Computed values

Within RPBE, Σ3 (112)[1-10] symmetric tilt grain-boundary diffusion of the substitutional Mn–vacancy pair, vacancy on Ru sites, in CsCl-type RuAl (remark: not checked against measurements) is found to have a segregation energy relative to the same defect in bulk RuAl (negative = favourable) of -0.33 eV.